Calculated properties

## AgCu2Sn (space group F-43m)
SevenNet-0 (machine-learned potential) results
remark: without LO-TO splitting
top zone-centre optical mode: 153 cm⁻¹

## PdCoNi6 (space group R-3m), at a pressure of 5 GPa
DFT (PBEsol) results
magnetization M: 0.67 μB/atom